Simulation summary

1. La4CuZnRh2O12 (P-1): HSE06 maximum magnitude of the atomic-sphere moment μ(Cu) 0.79 μ_B, maximum magnitude of the atomic-sphere moment μ(Rh) 0.60 μ_B
2. Cs(O2)4 (C2/m): HSE06 maximum magnitude of the atomic-sphere moment μ(O) 0.52 μ_B